Simulation summary

Within r²SCAN, Si substituting for As (site 1 of 3) in Ga5PAs3Sb (space group R3m) (1 in 12) is found to have a lattice constant a of 4.026 Å, a lattice constant c of 49.80 Å, a mean distance from the doped site to its 4 nearest neighbours of 2.375 Å and a change in volume per atom of -0.500 %.
Cl substituting for P (4-fold site) in Sr2Pd4P3 (space group I-4m2) (1 in 15) was studied in WC (remark: doubtful: it includes the strain energy of another functional's geometry), where its substitution energy equals 0.07 eV.
Within r²SCAN, CaMgLa4Se2S4 (space group Pm) is found to have a density of 5.032 g/cm³, a mean distance to the nearest neighbour of 2.834 Å, a lattice constant a of 7.165 Å, a lattice constant b of 4.082 Å, a lattice constant c of 10.22 Å and a β of the conventional cell of 90.13 °.
Within GGA-PBEsol, Cr substituting for Fe (next to 8 Fe and 4 Ni) in MnFe6Pt2Ni (space group P4mm) (4.17% Cr) (remark: doubtful) is found to have a lattice constant a of 2.657 Å, a lattice constant c of 16.81 Å, a mean distance from the doped site to its 12 nearest neighbours of 2.507 Å and a change in volume per atom of -0.169 %.